Calculated properties

When N-site S neighboring Al-site Ge in wurtzite AlN (P6_3mc, No. 186) (charge +1, spin 1/2, about Cs symmetry, nucleus: S with 3 Al at 2.23 to 2.27 Å and 1 Ge at 2.34 Å, part of the defect, 2.34 Å from the atom with the most spin) is calculated with PBEsol on HSE06 geometries (remark: this charge is never the stable one), the quadrupole coupling eQVzz/h of ³³S is -6.31 MHz and the net spin on the atom (in its Voronoi cell) is -0.004 electrons.